Q: What does r²SCAN give for the (110) Ru2PtNiAl4 surface (P4/mmm, #123) (8.5 Å film)?
A: The DOS within ~0.2 eV of EF is 0.412 states/eV per atom.

Q: What does HLE17 give for a slab cut parallel to the (10-11) plane of LaZn2As2 (about 10 Å thick (on the ordered crystal's own axes), with Ga for the outermost Zn)?
A: The DOS within ~0.2 eV of EF is 1.127 states/eV per atom.

Q: What does r²SCAN+SOC give for the (110) In3Se4 surface (C2/m, #12) (3.8 Å film) (remark: doubtful: a missing or small moment may come from starting with too little spin, or none)?
A: The DOS within ~0.2 eV of EF is 0.796 states/eV per atom.

Q: What does vdW-DF-C09 give for the (11-20) Ir2RhCo3 surface (P3m1, #156) (3.9 Å film)?
A: The DOS within ~0.2 eV of EF is 1.551 states/eV per atom, the spin polarization near the Fermi level is -25.96 % and the maximum spin magnetic moment on a single atom is 1.887 μB.

Task: estimate the r²SCAN result for SrZnGa (Imm2, #44).
Answer: DOS within ~0.2 eV of EF 0.405 states/eV per atom

Task: estimate the PBEsol result for Ag3Sn (I4/mmm).
Answer: DOS within ~0.2 eV of EF 0.281 states/eV per atom and avg. Fermi velocity vF 9.338 10⁵ m/s

Task: estimate the WC result for the (110) Sc2ZnAl surface (P4/mmm, #123) (9.3 Å film).
Answer: DOS within ~0.2 eV of EF 0.925 states/eV per atom

Q: What does r²SCAN+D3(BJ) give for the (010) surface of Zr8CN2 (C2/m) (3.8 Å film)?
A: The DOS within ~0.2 eV of EF is 1.242 states/eV per atom.

Q: What does mTASK give for the (110) AgSn surface (I4/m, #87) (15.0 Å film)?
A: The DOS within ~0.2 eV of EF is 0.335 states/eV per atom.

Task: estimate the BLYP result for the (11-20) KRhF6 surface (R-3m, #166) (7.5 Å film).
Answer: DOS within ~0.2 eV of EF 0.874 states/eV per atom, spin polarization near the Fermi level -99.99 % and maximum spin magnetic moment on a single atom 1.121 μB

Task: estimate the HSE06 result for the (101) Ti4Ru5Al surface (P4/mmm, #123) (8.9 Å film).
Answer: DOS within ~0.2 eV of EF 0.283 states/eV per atom

Q: What does HSE06 give for the (11-20) BaZnAl2 surface (R-3m, #166) (8.6 Å film)?
A: The DOS within ~0.2 eV of EF is 0.472 states/eV per atom.